Computed values

InRh3Ca2 [P63/mmc] was studied in r2SCAN, where its net magnetic moment equals 0.00 μB per atom. PbGeF6 [R-3] was studied in r2SCAN, where its net magnetic moment equals 0.00 μB per atom. HgBa2SbO6 [Fm-3m] was studied in r2SCAN+rVV10, where its net magnetic moment equals 0.00 μB per atom. Within r2SCAN+rVV10, SnO(SeO3) [Pc] is found to have a net magnetic moment of 0.00 μB per atom. Ti3NbMo2C6 [C2/m] was studied in r2SCAN, where its net magnetic moment equals 0.00 μB per atom. Within r2SCAN+rVV10, Mg3Te2I2 [Pmn21] is found to have a net magnetic moment of 0.00 μB per atom. Dy4Mg2ZrGeO12 [P-1] was studied in r2SCAN+rVV10 (remark: 4f moments left out), where its net magnetic moment equals 0.00 μB per atom. TaErSrBaO6 [Cm] was studied in r2SCAN+rVV10 (remark: 4f moments left out), where its net magnetic moment equals 0.00 μB per atom. Within HSE06, LiSiC [P-3m1] is found to have a net magnetic moment of 0.00 μB per atom. Within r2SCAN, Li2Mg12ScAlO16 [R-3m] is found to have a net magnetic moment of 0.00 μB per atom. Zn3LaSrNaO6 [P212121] was studied in r2SCAN, where its net magnetic moment equals 0.00 μB per atom. Within PBEsol, YLa2 [P63/mmc] is found to have a net magnetic moment of 0.00 μB per atom.